Computed values

Compound & Case & Method & Remark & Result \\
\hline
reaction ZrI$_4$* + AlH$_3$* → AlH$_3$I* + ZrI$_3$* on D0₂₃-structured ZrAl$_3$(110) with Al termination & - & harmonic transition-state theory on r2SCAN+rVV10//rev-vdW-DF2 & the same calculation in rev-vdW-DF2 missed its lab check on barriers & log10 of the forward rate constant in site⁻¹ s⁻¹ at 200 °C and unit coverages 3.2; log10 of the forward rate constant in site⁻¹ s⁻¹ at 300 °C and unit coverages 4.8; log10 of the forward rate constant in site⁻¹ s⁻¹ at 400 °C and unit coverages 5.9; log10 of the reverse rate constant in s⁻¹ at 300 °C, per site at unit coverages 8.3 \\
dissociation step *CHNH → *CH + *NH on the (110) facet of RuAl terminated by both Al and Ru & - & harmonic transition-state theory on r2SCAN+rVV10//rev-vdW-DF2 & the same calculation in rev-vdW-DF2 missed its lab check on barriers; the slab's lower magnetic state isn't used & base-10 logarithm of the forward reaction rate constant in s⁻¹ at 200 °C 5.1; base-10 logarithm of the forward reaction rate constant in s⁻¹ at 300 °C 6.6; base-10 logarithm of the forward reaction rate constant in s⁻¹ at 400 °C 7.6; log10 of the reverse rate constant in s⁻¹ at 300 °C, per site at unit coverages -0.7 \\
surface reaction Rh(CH$_2$CHCH$_2$)(CO)$_2$(ads) → Rh(CO)$_2$(ads) + CH$_2$CHCH$_2$(ads) on NH-covered Rh(211) (7.5 NH per nm²) & A = 1.07 nm² & harmonic transition-state theory on rev-vdW-DF2 & this method missed its lab check on clean surfaces' barriers; the layer rearranges into a higher form than its reference, and a lower one may exist; may be too fast, as any rise to the separated fragments isn't counted & base-10 logarithm of the forward reaction rate constant in s⁻¹ at 200 °C 8.5; base-10 logarithm of the forward reaction rate constant in s⁻¹ at 300 °C 9.4; base-10 logarithm of the forward reaction rate constant in s⁻¹ at 400 °C 10.0; log10(s$_r$) at 300 °C, with s$_r$ the reactive sticking coefficient without blocking by the layer 0.0 \\
decomposition of surface-bound AlH(CH$_3$) to surface-bound AlH and CH$_3$ on aluminum-terminated Ni$_2$Al$_3$(10$\bar{1}$1) & - & harmonic transition-state theory on r2SCAN+rVV10//rev-vdW-DF2 & the same calculation in rev-vdW-DF2 missed its lab check on barriers & base-10 logarithm of the forward reaction rate constant in s⁻¹ at 200 °C 6.4; base-10 logarithm of the forward reaction rate constant in s⁻¹ at 300 °C 7.4; base-10 logarithm of the forward reaction rate constant in s⁻¹ at 400 °C 8.1; log10 of the reverse rate constant in s⁻¹ at 300 °C, per site at unit coverages 6.2 \\
HCOOH(a) → HCOO(a) + H(a) on the Mo(321) surface with a preadsorbed chlorine density of 7.2 atoms/nm² & A = 1.11 nm² & harmonic transition-state theory on rev-vdW-DF2 & this method missed its lab check on clean surfaces' barriers; the layer rearranges into a higher form than its reference, and a lower one may exist & base-10 logarithm of the forward reaction rate constant in s⁻¹ at 200 °C 11.4; base-10 logarithm of the forward reaction rate constant in s⁻¹ at 300 °C 11.9; base-10 logarithm of the forward reaction rate constant in s⁻¹ at 400 °C 12.2 \\
decomposition SiBr$_3$CH$_3$* → SiBr$_3$* + CH$_3$* on MoSi$_2$(110) (tetragonal, Mo/Si-terminated) & - & harmonic transition-state theory on rev-vdW-DF2 & this method missed its lab check on barriers & base-10 logarithm of the forward reaction rate constant in s⁻¹ at 200 °C -3.9; base-10 logarithm of the forward reaction rate constant in s⁻¹ at 300 °C -0.9; base-10 logarithm of the forward reaction rate constant in s⁻¹ at 400 °C 1.2; log10 of the reverse rate constant in s⁻¹ at 300 °C, per site at unit coverages 2.8; common logarithm of the reaction probability per molecule striking the surface from the gas at 300 °C 0.0 \\
reaction Co(EtCp)2* → Co(cyclo[C(CHCH3)CHCHCHCH])(EtCp)* + H* on Si-terminated CoSi2(111) precovered with 2.0 (EtCp) per nm² & A = 1.49 nm² & harmonic transition-state theory on RPBE//rev-vdW-DF2 & the layer rearranges into a higher form than its reference, and a lower one may exist; the search may have missed a lower arrangement of the layer; may be too fast, as any rise to the separated fragments isn't counted; the reactant is unbound in this method, so this means little & base-10 logarithm of the forward reaction rate constant in s⁻¹ at 200 °C -12.7; base-10 logarithm of the forward reaction rate constant in s⁻¹ at 300 °C -8.3; base-10 logarithm of the forward reaction rate constant in s⁻¹ at 400 °C -5.2 \\
the reaction Ru(cyclo[C(CH2CH2)CHCHCHCH])(dmpd)* → Ru(dmpd)* + cyclo[C(CH2CH2)CHCHCHCH]* on Ru(10-11) & dmpd: 2,4-dimethylpentadienyl & harmonic transition-state theory on optB88-vdW//rev-vdW-DF2 & the same calculation in rev-vdW-DF2 missed its lab check on barriers; an adsorbate's ring lies on the surface, and has nearly left its metal & base-10 logarithm of the forward reaction rate constant in s⁻¹ at 200 °C 10.3; base-10 logarithm of the forward reaction rate constant in s⁻¹ at 300 °C 10.8; base-10 logarithm of the forward reaction rate constant in s⁻¹ at 400 °C 11.1 \\
formation of cyclo[CCCH$_2$CH$_2$CHCHCH$_2$CH$_2$]* and H* from cyclo[CCH$_2$CH$_2$CHCHCH$_2$CH$_2$CH]* on the Ir(100) facet & - & harmonic transition-state theory on r2SCAN+rVV10//rev-vdW-DF2 & the same calculation in rev-vdW-DF2 missed its lab check on barriers & base-10 logarithm of the forward reaction rate constant in s⁻¹ at 200 °C 13.0; base-10 logarithm of the forward reaction rate constant in s⁻¹ at 300 °C 13.0; base-10 logarithm of the forward reaction rate constant in s⁻¹ at 400 °C 13.1; log10 of the reverse rate constant in s⁻¹ at 300 °C, per site at unit coverages 4.5 \\
reaction Ti(N(CH3)2)2Cl2* + SiCl3* → Ti(N(CH3)2)2Cl* + SiCl4* on Si/Ti-terminated Ti5Si3(0001) & - & harmonic transition-state theory on rev-vdW-DF2 & this method missed its lab check on barriers; the program warned about an electronic state; the barrier may be far too high, as the path may not begin at the reactant's lowest pose; further bonds break past the saddle & log10 of the forward rate constant in site⁻¹ s⁻¹ at 200 °C and unit coverages -5.1; log10 of the forward rate constant in site⁻¹ s⁻¹ at 300 °C and unit coverages -2.0; log10 of the forward rate constant in site⁻¹ s⁻¹ at 400 °C and unit coverages 0.2; log10 of the reverse rate constant in s⁻¹ at 300 °C, per site at unit coverages 6.1 \\
AlH$_2$I* → AlH$_2$* + I* step on the (001) face of Al/Cu-terminated η2-CuAl, indexed with b < c < a & - & harmonic transition-state theory on optB88-vdW//rev-vdW-DF2 & the same calculation in rev-vdW-DF2 missed its lab check on barriers & base-10 logarithm of the forward reaction rate constant in s⁻¹ at 200 °C 11.2; base-10 logarithm of the forward reaction rate constant in s⁻¹ at 300 °C 11.3; base-10 logarithm of the forward reaction rate constant in s⁻¹ at 400 °C 11.5; log10 of the reverse rate constant in s⁻¹ at 300 °C, per site at unit coverages 9.8; common logarithm of the reaction probability per molecule striking the surface from the gas at 300 °C 0.0 \\
conversion of adsorbed H$_2$ and Cl into adsorbed HCl and H on Si-terminated HfSi(210) (axes b < c < a) & - & harmonic transition-state theory on optB88-vdW//rev-vdW-DF2 & the same calculation in rev-vdW-DF2 missed its lab check on barriers; freeing the products takes more than this barrier; a reactant or product has no intact minimum & log10 of the forward rate constant in site⁻¹ s⁻¹ at 200 °C and unit coverages -3.6; log10 of the forward rate constant in site⁻¹ s⁻¹ at 300 °C and unit coverages -0.7; log10 of the forward rate constant in site⁻¹ s⁻¹ at 400 °C and unit coverages 1.3 \\
bond-breaking step that turns adsorbed CH$_3$F into adsorbed CH$_3$ plus fluorine adatom on Hf/N-terminated HfN(100) & - & harmonic transition-state theory on rev-vdW-DF2 & this method missed its lab check on barriers; a structure isn't fully relaxed & base-10 logarithm of the forward reaction rate constant in s⁻¹ at 200 °C 10.5; base-10 logarithm of the forward reaction rate constant in s⁻¹ at 300 °C 11.0; base-10 logarithm of the forward reaction rate constant in s⁻¹ at 400 °C 11.3; log10 of the reverse rate constant in s⁻¹ at 300 °C, per site at unit coverages -17.2; common logarithm of the reaction probability per molecule striking the surface from the gas at 300 °C -0.4 \\
splitting of surface-bound CH$_2$CHCHC into surface-bound CHCHCHC and one hydrogen adatom on the silicon/titanium-terminated (131) face of C54 TiSi$_2$ (a-axis shortest, c-axis longest) & - & harmonic transition-state theory on RPBE//rev-vdW-DF2 & the barrier may be far too high, as the path may not begin at the reactant's lowest pose & base-10 logarithm of the forward reaction rate constant in s⁻¹ at 200 °C 1.0; base-10 logarithm of the forward reaction rate constant in s⁻¹ at 300 °C 3.1; base-10 logarithm of the forward reaction rate constant in s⁻¹ at 400 °C 4.5; log10 of the reverse rate constant in s⁻¹ at 300 °C, per site at unit coverages 3.8 \\
adsorbed AlCl3 → adsorbed AlCl2 + adsorbed Cl on Al/Ni-terminated NiAl(110) bearing 3.0 Me-amd ligands per nm² & 1.64 nm² cell, Me-amd: N,N'-dimethylacetamidinate & harmonic transition-state theory on r2SCAN+rVV10//rev-vdW-DF2 & the same calculation in rev-vdW-DF2 missed its lab check on clean surfaces' barriers; may be too fast, as any rise to the separated fragments isn't counted & base-10 logarithm of the forward reaction rate constant in s⁻¹ at 200 °C 11.2; base-10 logarithm of the forward reaction rate constant in s⁻¹ at 300 °C 11.4; base-10 logarithm of the forward reaction rate constant in s⁻¹ at 400 °C 11.6 \\
reaction Ni(CH2CHCH2)(Cp)* → Ni(cyclo[CCHCHCHCH])(CH2CHCH2)* + H* on Ni-terminated δ-Ni2Si(100) (axes b < a < c) precovered with 2.9 N(CH3)2 per nm² & A = 1.05 nm² & harmonic transition-state theory on RPBE//rev-vdW-DF2 & the layer rearranges into a higher form than its reference, and a lower one may exist; an adsorbate's ring lies on the surface, and has nearly left its metal; may be too fast, as any rise to the separated fragments isn't counted; the reactant is unbound in this method, so this means little & base-10 logarithm of the forward reaction rate constant in s⁻¹ at 200 °C 11.1; base-10 logarithm of the forward reaction rate constant in s⁻¹ at 300 °C 11.7; base-10 logarithm of the forward reaction rate constant in s⁻¹ at 400 °C 12.1 \\
reaction H2* → 2 H* on Si-terminated Mo3Si(110) precovered with 17.7 H per nm² & A = 1.35 nm² & harmonic transition-state theory on optB88-vdW//rev-vdW-DF2 & the same calculation in rev-vdW-DF2 missed its lab check on clean surfaces' barriers; an adsorbed state may be short-lived; the layer rearranges into a higher form than its reference, and a lower one may exist; the search may have missed a lower arrangement of the layer & base-10 logarithm of the forward reaction rate constant in s⁻¹ at 200 °C 7.1; base-10 logarithm of the forward reaction rate constant in s⁻¹ at 300 °C 8.2; base-10 logarithm of the forward reaction rate constant in s⁻¹ at 400 °C 8.9 \\
reaction CH* → C* + H* on Sc/Si-terminated ScSi(010) (axes c < a < b) & - & harmonic transition-state theory on r2SCAN+rVV10//rev-vdW-DF2 & the same calculation in rev-vdW-DF2 missed its lab check on barriers & base-10 logarithm of the forward reaction rate constant in s⁻¹ at 200 °C -0.1; base-10 logarithm of the forward reaction rate constant in s⁻¹ at 300 °C 2.2; base-10 logarithm of the forward reaction rate constant in s⁻¹ at 400 °C 3.8; log10 of the reverse rate constant in s⁻¹ at 300 °C, per site at unit coverages 7.0 \\
the reaction HCO* → CH* + O* on Al/Cu-terminated θ-CuAl2(101) & - & harmonic transition-state theory on r2SCAN+rVV10//rev-vdW-DF2 & the same calculation in rev-vdW-DF2 missed its lab check on barriers; the surface itself rearranges & base-10 logarithm of the forward reaction rate constant in s⁻¹ at 200 °C 12.2; base-10 logarithm of the forward reaction rate constant in s⁻¹ at 300 °C 12.4; base-10 logarithm of the forward reaction rate constant in s⁻¹ at 400 °C 12.5 \\
elementary step SiH$_2$Cl$_2$* → SiH$_2$Cl* + Cl* on the Si termination of NbSi$_2$(10$\bar{1}$2) at 16.3 nm⁻² F precoverage & A = 1.53 nm² & harmonic transition-state theory on rev-vdW-DF2 & this method missed its lab check on clean surfaces' barriers; the surface itself rearranges; the layer rearranges into a lower form than its reference; it may split as it lands; the layer has a lower arrangement that the search missed; the barrier may be far too high, as the path may not begin at the reactant's lowest pose; counts from the reactant's rearranged layer; the top may be too high, as its layer is in a higher form than the reactant's; may include a further rebuilding of the surface & base-10 logarithm of the forward reaction rate constant in s⁻¹ at 200 °C -45.7; base-10 logarithm of the forward reaction rate constant in s⁻¹ at 300 °C -35.6; base-10 logarithm of the forward reaction rate constant in s⁻¹ at 400 °C -28.5 \\
the reaction Co(acac)3* → Co(CH3C(O)CHC(CH2)O)(acac)2* + H* on Co(0001) & acac: acetylacetonate & harmonic transition-state theory on rev-vdW-DF2 & this method missed its lab check on barriers; close to its periodic image, so may depend on the cell's size; the barrier may be far too high, as the path may not begin at the reactant's lowest pose; it probably has a faster way to split & base-10 logarithm of the forward reaction rate constant in s⁻¹ at 200 °C 7.1; base-10 logarithm of the forward reaction rate constant in s⁻¹ at 300 °C 8.0; base-10 logarithm of the forward reaction rate constant in s⁻¹ at 400 °C 8.7; log10 of the reverse rate constant in s⁻¹ at 300 °C, per site at unit coverages 5.1; common logarithm of the reaction probability per molecule striking the surface from the gas at 300 °C 0.0 \\
reaction Co(CH3CH(CH2)CH3)(tmeda)Cl* → Co(CH3C(CH2)CH3)(tmeda)Cl* + H* on Al/Co-terminated CoAl(110) & tmeda: tetramethylethylenediamine & harmonic transition-state theory on RPBE//rev-vdW-DF2 & a bond is so stretched that an adsorbate may be little more than its pieces; may include the slab's own magnetism; the barrier may be far too high, as the path may not begin at the reactant's lowest pose & base-10 logarithm of the forward reaction rate constant in s⁻¹ at 200 °C 4.3; base-10 logarithm of the forward reaction rate constant in s⁻¹ at 300 °C 5.9; base-10 logarithm of the forward reaction rate constant in s⁻¹ at 400 °C 7.0; log10 of the reverse rate constant in s⁻¹ at 300 °C, per site at unit coverages 8.8 \\
the reaction TiF4* → TiF3* + F* on Al-terminated γ-TiAl(110) precovered with 17.5 Al per nm² & 1.37 nm² cell & harmonic transition-state theory on optB88-vdW//rev-vdW-DF2 & the same calculation in rev-vdW-DF2 missed its lab check on clean surfaces' barriers; the saddle has no imaginary mode on a rigid slab; may be too fast, as any rise to the separated fragments isn't counted & base-10 logarithm of the forward reaction rate constant in s⁻¹ at 200 °C 6.0; base-10 logarithm of the forward reaction rate constant in s⁻¹ at 300 °C 7.3; base-10 logarithm of the forward reaction rate constant in s⁻¹ at 400 °C 8.3; common logarithm of the reaction probability per molecule striking the surface from the gas at 300 °C 0.0 \\
elementary step SiH$_2$I$_2$* → SiH$_2$I* + I* over Ni/Si-terminated NiSi(111) with 7.8 Ni adatoms per nm² & A = 1.16 nm² & harmonic transition-state theory on rev-vdW-DF2 & this method missed its lab check on clean surfaces' barriers; the surface itself rearranges; an adsorbate has partly split; an adsorbed state may be short-lived; it may split as it lands; the path may rise further; only an estimate, as no saddle converged; further bonds break past the saddle & base-10 logarithm of the forward reaction rate constant in s⁻¹ at 200 °C 11.9; base-10 logarithm of the forward reaction rate constant in s⁻¹ at 300 °C 12.0; base-10 logarithm of the forward reaction rate constant in s⁻¹ at 400 °C 12.0 \\